First-principles data

compound, symmetry, functional, remark, result
CaLaSi4Tc4, "P4/mmm, no. 123", "r2SCAN, Reuss's bound at 300 K", -, bulk modulus (Reuss bound) at room temperature calculated with r²SCAN 116.4 GPa
Sn4P3S, Pm-3m, anisotropic Eliashberg theory in PBEsol, -, anisotropic Eliashberg T_c 4.2 K
Be2Ni3Si2, "R-3m, no. 166", "phonons alone in r2SCAN, at 300 K", -, electron mean free path λ at room temperature (r2SCAN) 17.4 nm
C2N2TaTi3, "R-3m, no. 166", r2SCAN+rVV10, -, mean atomic volume 10.0 Å3/atom
B2Nb3O12Rb3, "P31m, no. 157", r²SCAN, without LO-TO splitting, ω_max(Γ) 1292 cm⁻¹
NaScTi2O6, Pmn21, DD-r2SCANH, -, calculated E_g 4.56 eV
AsP, Cmc21, rev-vdW-DF2, -, mean atomic volume 21.2 Å3/atom
LuY2ScCl6, Cm, r2SCAN+rVV10, -, static ε_r 9.6
BaBi2Pd, "Cmcm, no. 63", r²SCAN, -, magnetization M 0.00 μB/atom
Fe3HV3, "P4/mmm, no. 123", r²SCAN, -, square root of the Fermi-surface average of v_F² 3.72 10⁵ m/s; majority-spin plasma frequency squared minus minority-spin plasma frequency squared -0.7 eV²
Br2Cl2Te, "I-42m, no. 121", HSE06, -, calculated E_g 3.48 eV
Ge2O5Pb, "C2/c, no. 15", r²SCAN, -, electron effective mass m* 0.98 mₑ